reaction Sc(acac)2* + H* → Sc(acac)* + Hacac* on Al/Sc-terminated Al3Sc(111), Hacac: acetylacetone (enol), acac: acetylacetonate | harmonic transition-state theory on rev-vdW-DF2 (remark: this method missed its lab check on barriers; the saddle is only one stage's, and another may be higher; the barrier may be too low, as DFT didn't follow the whole path; DFT didn't follow the whole path; the saddle is mainly another motion than the bond's breaking) | log10 of the forward rate coefficient in s⁻¹ per surface site at 200 °C, for unit coverages of the reactants -16.0 | log10 of the forward rate coefficient in s⁻¹ per surface site at 300 °C, for unit coverages of the reactants -10.7 | log10 of the forward rate coefficient in s⁻¹ per surface site at 400 °C, for unit coverages of the reactants -7.0 | base-10 logarithm of the per-site reverse rate constant in s⁻¹ at 300 °C and unit coverages 5.2
dissociation of adsorbed N2H4 into adsorbed NH2NH and H on Cl-precovered Mo(110) (8.9 Cl atoms per nm²), surface cell area 1.12 nm² | harmonic transition-state theory on RPBE//rev-vdW-DF2 (remark: the layer rearranges into a higher form than its reference, and a lower one may exist; the barrier may be too high, as the path starts above the reactants' lowest state; the reactant is unbound in this method, so this means little) | decadic logarithm of the forward rate coefficient in s⁻¹ at 200 °C 2.1 | decadic logarithm of the forward rate coefficient in s⁻¹ at 300 °C 4.1 | decadic logarithm of the forward rate coefficient in s⁻¹ at 400 °C 5.4
TiSi2(111) surface reaction SiH2Cl2* → SiH2Cl* + Cl* (C54 structure, Si-terminated slab, 8.8 at./nm² of preadsorbed Br), surface cell area 1.36 nm² | harmonic transition-state theory on RPBE//rev-vdW-DF2 (remark: the surface itself rearranges; the layer rearranges into a lower form than its reference; the layer has a lower arrangement that the search missed; counts from the reactant's rearranged layer; the top may be too high, as its layer is in a higher form than the reactant's; the search may have missed a lower arrangement of the layer; may include a further rebuilding of the surface; the layer is metastable; only an estimate, as no saddle converged; the reactant is unbound in this method, so this means little) | decadic logarithm of the forward rate coefficient in s⁻¹ at 200 °C -30.8 | decadic logarithm of the forward rate coefficient in s⁻¹ at 300 °C -23.4 | decadic logarithm of the forward rate coefficient in s⁻¹ at 400 °C -18.2
*Mo(NH2)F5 + *H → *Mo(NH2)F4 + *HF over Mo/N-terminated β-phase Mo2N(001) | harmonic transition-state theory on RPBE//rev-vdW-DF2 | log10 of the forward rate coefficient in s⁻¹ per surface site at 200 °C, for unit coverages of the reactants -3.2 | log10 of the forward rate coefficient in s⁻¹ per surface site at 300 °C, for unit coverages of the reactants -0.5 | log10 of the forward rate coefficient in s⁻¹ per surface site at 400 °C, for unit coverages of the reactants 1.4 | base-10 logarithm of the per-site reverse rate constant in s⁻¹ at 300 °C and unit coverages -6.3
reaction HMe-amd* → Me-amd* + H* on Al-terminated RuAl(100), HMe-amd: N,N'-dimethylacetamidine, Me-amd: N,N'-dimethylacetamidinate | harmonic transition-state theory on optB88-vdW//rev-vdW-DF2 (remark: the same calculation in rev-vdW-DF2 missed its lab check on barriers) | decadic logarithm of the forward rate coefficient in s⁻¹ at 200 °C 5.2 | decadic logarithm of the forward rate coefficient in s⁻¹ at 300 °C 6.8 | decadic logarithm of the forward rate coefficient in s⁻¹ at 400 °C 8.0 | base-10 logarithm of the per-site reverse rate constant in s⁻¹ at 300 °C and unit coverages -2.2 | base-10 logarithm of the reactive sticking coefficient at 300 °C 0.0
surface step CHCHCHCHCH* + O* → CHCHCHCCH* + OH* on the (111) face of copper | harmonic transition-state theory on optB88-vdW//rev-vdW-DF2 (remark: the same calculation in rev-vdW-DF2 missed its lab check on barriers) | log10 of the forward rate coefficient in s⁻¹ per surface site at 200 °C, for unit coverages of the reactants 1.7 | log10 of the forward rate coefficient in s⁻¹ per surface site at 300 °C, for unit coverages of the reactants 3.8 | log10 of the forward rate coefficient in s⁻¹ per surface site at 400 °C, for unit coverages of the reactants 5.2 | base-10 logarithm of the per-site reverse rate constant in s⁻¹ at 300 °C and unit coverages 1.4
dissociation of SiBrI2* into SiBrI* and I* on Si-terminated hexagonal MoSi2(10-11) | harmonic transition-state theory on optB88-vdW//rev-vdW-DF2 (remark: the same calculation in rev-vdW-DF2 missed its lab check on barriers; the surface itself rearranges) | decadic logarithm of the forward rate coefficient in s⁻¹ at 200 °C 11.8 | decadic logarithm of the forward rate coefficient in s⁻¹ at 300 °C 12.0 | decadic logarithm of the forward rate coefficient in s⁻¹ at 400 °C 12.1 | base-10 logarithm of the per-site reverse rate constant in s⁻¹ at 300 °C and unit coverages 4.2
CH3OH(ads) → CH2OH(ads) + H(ads) on NiSi(111) with mixed Ni/Si termination | harmonic transition-state theory on r2SCAN+rVV10//rev-vdW-DF2 (remark: the same calculation in rev-vdW-DF2 missed its lab check on barriers) | decadic logarithm of the forward rate coefficient in s⁻¹ at 200 °C -3.0 | decadic logarithm of the forward rate coefficient in s⁻¹ at 300 °C -0.2 | decadic logarithm of the forward rate coefficient in s⁻¹ at 400 °C 1.8 | base-10 logarithm of the per-site reverse rate constant in s⁻¹ at 300 °C and unit coverages -4.5 | base-10 logarithm of the reactive sticking coefficient at 300 °C -8.1